DFT results

1. scandium oxide in R-3c, No. 167, temperature: 300: HSE06 hybrid DFT κph at 300 K along the most thermally conductive direction, from the BTE at the HSE06 level 15.85 W/mK, average isotopically pure lattice thermal conductivity at 300 K (BTE, HSE06) 15.83 W/mK, fraction of the scattering of heat-carrying phonons arising from four-phonon (4ph) processes in an HSE06 Boltzmann transport calculation at 300 K 3.6 %, Λ at κ_cum/κL = 0.5 (HSE06 phonon BTE, 300 K) 50.2 nm, lattice thermal conductivity along the a axis at 300 K from the Boltzmann transport equation with HSE06 15.81 W/mK, lattice contribution to the thermal conductivity along b at 300 K (Boltzmann transport, HSE06 hybrid functional) 15.81 W/mK [measured: Sc2O3 (cubic, Ia-3): thermal conductivity 18 W/(m K)]
2. HfZrS6 in Pm, No. 6: r²SCAN+rVV10 G 27 GPa, Young modulus 68 GPa
3. Zr3GaB in Pm-3m, No. 221: r2SCAN meta-GGA formation energy -0.44 eV atom⁻¹
4. Mg3GaN in Pm-3m, No. 221: r2SCAN meta-GGA G 59 GPa, Young modulus 143 GPa
5. HgPtTe2Cl2 in P3121, No. 152, carriers: electrons: HSE06 hybrid DFT minimum eigenvalue of the electron effective mass tensor at the HSE06 level 0.25 m_0, maximum eigenvalue of the electron effective mass tensor at the HSE06 level 0.58 m_0, electron density-of-states effective mass (HSE06) 0.92 m_0, assured electron density-of-states effective mass (HSE06) 0.79 m_0, HSE06 conduction-band complexity factor 5.2, assured Fermi surface complexity factor for electrons from HSE06 3.9
6. Ge2B2O7 in C2/m: HSE06 hybrid DFT calculated Eg^dir 5.02 eV, calculated SOC-corrected band gap 4.80 eV, mass density 5.00 g/cm³, formation energy with respect to competing phases 152 meV per atom
7. Ba2AuAs in Fm-3m: r²SCAN+rVV10 mass density 7.31 g/cm³, formation energy with respect to competing phases 16 meV per atom, E_coh 3.97 eV atom⁻¹
8. MgGaAl2 in P4/mmm, No. 123: r²SCAN+rVV10 mean atomic volume 17.1 Å³/atom